{"formula": "Ru(cyclo[CH2CHCHCHCHCH])(cymene) adsorbed on Ru(10-15)", "case": "cymene: p-cymene", "xc": "optB88-vdW//rev-vdW-DF2", "remark": "the same calculation in rev-vdW-DF2 missed its lab check", "formation energy referenced to solid Ru and gas-phase CH4 and H2 [eV]": 10.39}